Calculated properties

[r2SCAN] TlBa2ReO6 in C2/m: shear modulus G = 24 GPa, Young modulus = 64 GPa
[r2SCAN] Zr₃CoAl₅ in P-3m1: shear modulus G = 97 GPa, Young modulus = 231 GPa
[r2SCAN] M'-type GdTaO₄: shear modulus G = 74 GPa, Young modulus = 193 GPa
[r2SCAN] Ca₂Zr₃O₈ in R-3m: shear modulus G = 59 GPa, Young modulus = 151 GPa
[r2SCAN] Nd12ScMg45 in R3m: shear modulus G = 22 GPa, Young modulus = 57 GPa
[r2SCAN] ScRhSi in Pnma: shear modulus G = 82 GPa, Young modulus = 210 GPa
[r²SCAN+U] Li₃Mg₁₂FeO₁₆ in Im-3m: shear modulus G = 118 GPa, Young modulus = 281 GPa
[r2SCAN] V₂O₄(SeO₃) in P2₁2₁2₁: shear modulus G = 9 GPa, Young modulus = 24 GPa
[r2SCAN] Ba₃Ca₃IrGa₂ in P-62m: shear modulus G = 10 GPa, Young modulus = 26 GPa
[r2SCAN] VRu₃ in P-3m1: shear modulus G = 106 GPa, Young modulus = 284 GPa
[r2SCAN] KBaBiSnO₆ in F-43m: shear modulus G = 93 GPa, Young modulus = 224 GPa
[r²SCAN+U] Y₆GeV₅O₂₄ in P-1: shear modulus G = 50 GPa, Young modulus = 133 GPa